Ca2ZrTiSi2O10 [P-1], Al on Zr's site; r²SCAN with HSE06 band edges; no. of unpaired electrons for defect charge +1: 0.00; no. of unpaired electrons for defect charge 0: 1; no. of unpaired electrons for defect charge -1: 0.00
PdCuSbS$_3$ [P2$_1$2$_1$2$_1$], self-localized electron; r²SCAN (remark: no self-trapped carrier was found); energy gain of the trapped state over the delocalized state: 0.00 eV
LaPtIn [P-62m], (11-21) surface, ending in 2 Pt over 2 La and, on the other side, ending in PtIn over La; r²SCAN; average surface formation energy: 0.98 J/m^2; directionally averaged mean tensile surface stress f: 1.2 N/m
wurtzite BeO [P6$_3$mc], boron incorporated on the beryllium sublattice next to lithium incorporated on the beryllium sublattice (B$_\text{Be}$–Li$_\text{Be}$); r²SCAN (remark: some electrons of B_Be–Li_Be(-4) may be the host's own; B_Be–Li_Be(-4) may not be converged); E$_{bind}$ (positive = bound) for B$_\text{Be}^{3-}$ + Li$_\text{Be}^{1-}$ -> (B$_\text{Be}$-Li$_\text{Be}$)$^{4-}$: -1.38 eV
Li$_2$O [Pnma], sulfur incorporated on the oxygen sublattice (S$_\text{O}$); r²SCAN with HSE06 band edges (remark: further charges may be stable); zero-phonon line (ZPL) for electron capture at q = +1: 6.37 eV; d$_{FC}$ (electron capture, initial charge state +1): 1.30 eV; average phonon energy for electron capture in charge state +1: 67 meV; lower bound on the Huang–Rhys factor S for electron capture in charge state +1: 19.4; classical barrier for nonradiative electron capture in the +1 charge state: 4.93 eV; emission maximum assuming radiative electron capture by a center of charge +1: 5.07 eV
CdZnSe2 [P-4m2], Se on Zn's site; r²SCAN+rVV10 with HSE06 band edges (remark: further charges may be stable); zero-phonon line (ZPL) for electron capture at q = +1: 1.39 eV; d$_{FC}$ (electron capture, initial charge state +1): 0.50 eV; average phonon energy for electron capture in charge state +1: 19 meV; lower bound on the Huang–Rhys factor S for electron capture in charge state +1: 26.0; classical barrier for nonradiative electron capture in the +1 charge state: 0.40 eV; emission maximum assuming radiative electron capture by a center of charge +1: 0.89 eV
HgZnS2 [Cm], La on Hg's site, site 2a at 0.24 0 0.73; DD-RSH-CAM; E(1+/0) - E$_{VBM}$: 1.91 eV; E$_{CBM}$ - E(1+/0): 0.00 eV
InCu$_2$Gd$_2$(110) [P4/mbm], terminated by a half layer of In, with Gd beneath; r²SCAN; surface energy γ: 1.33 J/m^2